crystal; space group; functional; average volume per atom [A^3/atom]
Rh4CuAl3; R-3m; SevenNet-l3i5 (machine-learned potential); 13.4